First-principles data

- reaction Ru(acac)2* + H* → Ru(acac)* + Hacac* on Al/Ru-terminated RuAl(110), Hacac: acetylacetone (enol), acac: acetylacetonate: rev-vdW-DF2 (remark: this method puts whole depositions too far uphill) energy change of the surface reaction, each species adsorbed on its own 0.48 eV